Simulation summary

H₂O* → OH* + H* on Ru(0001) at a MeCp precoverage of 1.9 nm⁻², simulation cell of 1.59 nm² in the surface plane
functional: r2SCAN+rVV10//rev-vdW-DF2
remark: the same calculation in rev-vdW-DF2 missed its lab check on clean surfaces' barriers; the clean surface's cell may differ in width
energy of the transition state less that on the clean surface, both relative to the gas: -0.09 eV

reaction RhCp(CO)2* → Rh(CO)2* + (Cp)* on Rh(211) precovered with 7.9 NH per nm², simulation cell of 1.78 nm² in the surface plane
functional: rev-vdW-DF2
remark: this method missed its lab check on clean surfaces' barriers; the clean surface's value is doubtful
energy of the transition state less that on the clean surface, both relative to the gas: 2.55 eV

the reaction Mo(CH2CHCH2)Cp(CO)2* + O* → Mo(CH2CHCH2)Cp(CO)* + CO2* on Mo(321) precovered with 10.8 O per nm², 1.67 nm² cell
functional: r2SCAN+rVV10//rev-vdW-DF2
remark: the same calculation in rev-vdW-DF2 missed its lab check on clean surfaces' barriers; the barrier may be far too high, as the path may not begin at the reactant's lowest pose; the layer rearranges into a higher form than its reference, and a lower one may exist; the clean surface was searched harder than the layer; only an estimate, as no saddle converged; it binds differently on the clean surface; the clean surface's cell may differ in width
energy of the transition state less that on the clean surface, both relative to the gas: 6.05 eV

SiH₃CH₃* → SiH₂CH₃* + H* on Ni/Si-terminated NiSi(111) with 1.3 iPr-amd per nm², 1.54 nm² cell, iPr-amd: N,N'-diisopropylacetamidinate
functional: r2SCAN+rVV10//rev-vdW-DF2
remark: the same calculation in rev-vdW-DF2 missed its lab check on clean surfaces' barriers; only an estimate, as no saddle converged; the clean surface's cell may differ in width
energy of the transition state less that on the clean surface, both relative to the gas: -0.07 eV

CoCl₂* + H* → CoCl* + HCl* on CoSi₂(111) (Si termination, precovered with 10.8 H per nm²), simulation cell of 1.12 nm² in the surface plane
functional: RPBE//rev-vdW-DF2
remark: the layer rearranges into a higher form than its reference, and a lower one may exist; the clean surface's value is doubtful; the barrier may be too low, as DFT didn't follow the whole path
energy of the transition state less that on the clean surface, both relative to the gas: 0.57 eV